DFT results

Compound & Case & Functional & Remark & Trap energy ET − EV for the +3/+2 transition, with EV of 4H-SiC [eV] \\
\hline
C vacancy with added 3 H near the interface of nitrided SiO2 on the polar faces of 4H-SiC & interface 1, nitrided SiO2 against the Si face ((0001)) of 4H-SiC, 3.8 Å into the 4H-SiC & DFT (r2SCAN) & one site in one model; a metastable level in HSE06; the same calculation in HSE06 missed its lab check & 0.69 \\